Computed values

Formula, Space group, Case, Theory, Remark, Result
Al8Mo3, C2/m, "Al on Mo's site, the 4i Mo site, cell with β = 101°", LAK + defect scattering theory, "not checked against measurements; only the initial slope, as a whole at.% may add far less; may not be converged with the cell's size", residual resistivity in the dilute limit (averaged over directions) 5470 μΩ cm per at.%
bare α-Al2O3(0001), -, "surface Al atom (bonded to 3 O, and to O of the adsorbate; 0.2 Å above the adsorbate-free surface's top heavy atom) beside reacted SiMe3(OH) (split into C2H7OSi (on Al and O) and CH3 (on Al)), coverage 0.73 per nm²", r²SCAN+rVV10, other products may be lower, shortest bond length Al-O 1.70 Å; longest bond length Al-O 1.72 Å; bond length Al-O (to the adsorbate) 1.87 Å
amorphous GeSe₂ with one added Co atom, -, "q = -1, midgap Fermi level, mean over the most stable site in each supercell", DD-PBE0 on r²SCAN geometries, not checked against measurements; a learned potential made the glass; the guest binds to a flaw of the glass in some cells; charge or spin leaves the guest in some cells, solution energy (against a free Co atom) -3.84 eV
neutral F atom interacting with a neutral La atom in vacuum, -, "lowest state found, positive when the dipole vector (− to +) points toward La", scalar-relativistic r²SCAN, -, dipole moment (0.6 Å apart) 3.86 D; dipole moment (0.7 Å apart) 4.57 D; dipole moment (0.8 Å apart) 2.82 D; dipole moment (0.9 Å apart) 1.25 D; dipole moment (1 Å apart) -0.66 D; dipole moment (1.1 Å apart) -1.76 D
amorphous In-Ga-O with In:Ga = 1:1, -, "O atom (bonded to 1 In and 2 Ga; 3.23 Å from the defect) at an O vacancy (charge 0; the missing O was bonded to 2 In and 1 Ga; nearest metals In at 1.8 Å, In at 2.3 Å, Ga at 3.0 Å, Ga at 3.1 Å and Ga at 3.3 Å)", r2SCAN, not checked against measurements; a learned potential made the glass; with the core hole its sign may differ, initial-state O 1s binding-energy shift (relative to its element's mean in the defect-free film) -0.20 eV; initial-state O 1s binding-energy shift (relative to the same atom without the defect) 0.16 eV
"clean Si0.25Ge0.75(001)-2×1, strained to the lattice of Si (−3.0%)", -, "reaction SiH4(g) → SiH3* + H* (dissociative adsorption) at the two atoms of one dimer (bare Si and bare Si), 2.36 nm² cell", RPBE//r²SCAN+rVV10, r2SCAN+rVV10 missed its lab check on barriers; one random arrangement of the alloy, activation barrier (from the adsorbed state) 0.36 eV; transition-state energy (relative to the separated reactants) 0.44 eV; reverse barrier 1.98 eV; overall barrier (largest rise from any state to a later one) 0.44 eV
Si₀.₅Ge₀.₅(100)-2×1 with one Cl saturating the dangling bond of each dimer atom, -, "etch step (*Ge)SiCl3 → *GeCl + SiCl2(g) (SiCl2 leaving; once the site has reacted with 2 Cl2), at the Si that starts bonded to Cl at 2.07, Cl at 2.07, Cl at 2.08, Cl at 2.69 and Ge at 2.55 Å, whose 2.07 Å bond breaks, whose 2.55 Å bond breaks, 1.22 nm² cell", RPBE//r²SCAN+rVV10, r2SCAN+rVV10 missed its lab check on desorption; includes the strain of a crowded layer; may include the relief of strain in an etched pit; one random arrangement of the alloy; other bonds change too, reaction energy (to the separated products) -0.33 eV; desorption energy of the gaseous product -0.56 eV
neutral S atom interacting with a neutral Co atom in vacuum, -, "lowest electronic state found, head-on collision, vs. center-of-mass energy", scalar-relativistic LDA, not checked against measurements, distance of closest approach (at 1000 eV) 0.469 Å; distance of closest approach (at 3000 eV) 0.3147 Å
gaseous InCl(NEt2)⁻, -, anion of: chloro(diethylamido)indium, ωB97M-V//ωB97X-D3(BJ), -, ground-state spin multiplicity 1
Sc(Me-amd)3 adsorbed on Al/Sc-terminated Al3Sc(111), -, "Me-amd: N,N'-dimethylacetamidinate", rev-vdW-DF2, -, shortest bond from adsorbate Sc to surface Al 2.97 Å; shortest bond from adsorbate Sc to surface Sc 3.54 Å; shortest bond from adsorbate N to surface Sc 2.29 Å; shortest bond from adsorbate N to surface Al 2.04 Å; longest Sc-N bond length within the adsorbate 2.44 Å; longest C-N bond length within the adsorbate 1.48 Å
"V_O with H and F added, near the amorphous Al₂O₃/amorphous InGaZnO₄ interface", -, "depth in a-InGaZnO₄ = 0.2 Å, relative to interface 1", HSE06, one site in one model; a lower structure may be missing; not checked against measurements, binding energy (positive if bound) relative to a free H atom and a free F atom (charge +2 before and after) 7.88 eV; binding energy (positive if bound) relative to a free H atom and a free F atom (Fermi level at the VBM of amorphous InGaZnO4) 7.88 eV; binding energy (positive if bound) relative to a free H atom and a free F atom (Fermi level at mid-gap of amorphous InGaZnO4) 7.88 eV; binding energy (positive if bound) relative to a free H atom and a free F atom (Fermi level at the CBM of amorphous InGaZnO4) 7.88 eV
pristine Mo(110), -, "reaction MoOF4 → MoF4* + O* at a full inhibitor layer of acetylacetone (enol) (bound by Hacac → C5H7O2* + ½ H2; 3.3 per nm²), supercell area of 1.54 nm²", r²SCAN+rVV10, not checked against measurements, reaction energy (from the separated reactants to the adsorbed products) -0.43 eV